Computed values

Calculations on platinum silicide (Pt₂Si₃) in P6₃/mmc with DFT-HSE06 yield an average DOS within approximately ±0.2 eV of the Fermi level of 0.207 states/eV per atom.
Calculations on Nb₅Ni₂ intermetallic in I4/mmm (at 16 GPa) with mBEEF yield an average DOS within approximately ±0.2 eV of the Fermi level of 0.924 states/eV per atom.
With r2SCAN+rVV10, we obtain for Ca₂NiCd₃Ga₄ intermetallic in P4̄m2 (lattice fixed to that of Ca₂NiAu₃Ga₄) (remark: doubtful) an average DOS within approximately ±0.2 eV of the Fermi level of 0.468 states/eV per atom.
Calculations on TiSn2Se6 in R-3 (on the lattice of TiSn2S6) with rev-vdW-DF2 yield an average DOS within approximately ±0.2 eV of the Fermi level of 0.446 states/eV per atom.
Calculations on cadmium oxide (CdO) in P4₂/mmc with r2SCAN+rVV10 yield an average DOS within approximately ±0.2 eV of the Fermi level of 0.091 states/eV per atom.
With DFT-HSE06, we obtain for Y3As2 in R-3m an average DOS within approximately ±0.2 eV of the Fermi level of 0.610 states/eV per atom.
With DFT-PBEsol, we obtain for magnesium lanthanum cobalt oxide (MgLa₂CoO₆) in R3̄ an average DOS within approximately ±0.2 eV of the Fermi level of 0.554 states/eV per atom, a spin polarisation near the Fermi level of -99.92 % and a largest atomic spin magnetic moment of 0.732 μ_B.
With vdW-DF-cx, we obtain for Ti4AuAsP2 in P-6m2 an average DOS within approximately ±0.2 eV of the Fermi level of 0.831 states/eV per atom.
With DFT-HSE06, we obtain for B5PN2Sb2 in Imm2 an average DOS within approximately ±0.2 eV of the Fermi level of 0.023 states/eV per atom.
Calculations on HfPdAg in I4mm (+0.5% uniaxial strain along [110]) with DFT-PBEsol yield an average DOS within approximately ±0.2 eV of the Fermi level of 0.374 states/eV per atom, a ⟨v_F⟩ of 5.267 10⁵ m/s, an energy relative to the unstrained structure of 0.306 meV/atom and a uniaxial stress (+ tensile, − compressive) of 1.221 GPa.
Calculations on Ti4Si2CN in P-3m1 with DFT (LDA) yield an average DOS within approximately ±0.2 eV of the Fermi level of 0.388 states/eV per atom.
With optB88-vdW, we obtain for Co2Ni2Cu3 in Imm2 (at 4 GPa) an average DOS within approximately ±0.2 eV of the Fermi level of 1.056 states/eV per atom, a spin polarisation near the Fermi level of -67.54 % and a largest atomic spin magnetic moment of 1.518 μ_B.
With TPSS, we obtain for platinum palladium silicide (PtPdSi) in Amm2 (+3% axial strain in the [100] direction) an average DOS within approximately ±0.2 eV of the Fermi level of 0.224 states/eV per atom.
Calculations on RhFe₇ intermetallic in Fm3̄m (lattice fixed to that of RhNi₇) with DFT (LDA) yield an average DOS within approximately ±0.2 eV of the Fermi level of 1.747 states/eV per atom and a largest atomic spin magnetic moment of 0.001 μ_B.
Calculations on Mg₂Fe₃In intermetallic in R3̄m with PBEsol+SOC yield an average DOS within approximately ±0.2 eV of the Fermi level of 0.890 states/eV per atom, a largest atomic spin magnetic moment of 2.262 μ_B and a largest single-atom μ_orb (magnitude) of 0.051 μ_B.
Calculations on LiCu₃ intermetallic in Pm3̄m with DFT-PBEsol (remark: doubtful: the k-mesh, or the interpolation on it, may be too coarse) yield an average DOS within approximately ±0.2 eV of the Fermi level of 0.342 states/eV per atom and a ⟨v_F⟩ of 7.428 10⁵ m/s.
Calculations on SrCu intermetallic in Pm3̄m with DFT-HSE06 yield an average DOS within approximately ±0.2 eV of the Fermi level of 0.763 states/eV per atom, a ⟨v_F⟩ of 6.326 10⁵ m/s, a shear modulus (VRH average) of 14.93 GPa, a VRH Young's modulus of 37.45 GPa, an E − E(P63/mmc) of 150.2 meV/atom and a Poisson's ratio from the Hill-averaged bulk and shear moduli of 0.255.
With DFT-PBEsol, we obtain for Nb6FeBi2 in P-62m (-4.5% biaxial strain in the (11-20) plane, other dimensions held) an average DOS within approximately ±0.2 eV of the Fermi level of 0.679 states/eV per atom, an energy relative to the unstrained structure of 92.92 meV/atom and an average in-plane stress (tensile positive) of -20.14 GPa.
Calculations on TaRu3 in Pm-3m with HISS yield an average DOS within approximately ±0.2 eV of the Fermi level of 0.840 states/eV per atom, a ⟨v_F⟩ of 6.246 10⁵ m/s, a shear modulus (VRH average) of 126.5 GPa, a VRH Young's modulus of 336.4 GPa, a stiffness matrix element C11 of 412.6 GPa and a stiffness matrix element C12 of 286.6 GPa.
With DFT (LDA), we obtain for Fe₄Pt₅Ni intermetallic in P4/mmm (at 1.5 GPa) an average DOS within approximately ±0.2 eV of the Fermi level of 1.012 states/eV per atom, a spin polarisation near the Fermi level of -20.20 % and a largest atomic spin magnetic moment of 2.841 μ_B.
Calculations on Co2PtNi in P4/mmm with r2SCAN+rVV10 yield an average DOS within approximately ±0.2 eV of the Fermi level of 0.751 states/eV per atom, a ⟨v_F⟩ of 4.049 10⁵ m/s, a spin polarisation near the Fermi level of -60.24 % and a largest atomic spin magnetic moment of 2.040 μ_B.
With DFT-r2SCAN, we obtain for TiNi2Si6 in Immm (+1% biaxial strain in the (010) plane) an average DOS within approximately ±0.2 eV of the Fermi level of 0.427 states/eV per atom, an energy relative to the unstrained structure of 1.561 meV/atom and an average in-plane stress (tensile positive) of 1.739 GPa.
Calculations on full-Heusler MnCo₂Sn (+1% axial strain in the [110] direction) with PBEsol+SOC yield an average DOS within approximately ±0.2 eV of the Fermi level of 0.319 states/eV per atom, a largest atomic spin magnetic moment of 3.136 μ_B and a largest single-atom μ_orb (magnitude) of 0.034 μ_B. As measured, unstrained MnCo2Sn (L2_1, Fm-3m) has an ordered moment of 3.6 μB (for Mn).
With rSCAN, we obtain for L12 TiPd₃ in Pm3̄m (-3.6% axial strain in the [111] direction) an average DOS within approximately ±0.2 eV of the Fermi level of 0.517 states/eV per atom, a ⟨v_F⟩ of 2.335 10⁵ m/s, an energy relative to the unstrained structure of 19.54 meV/atom and a uniaxial stress (+ tensile, − compressive) of -11.47 GPa.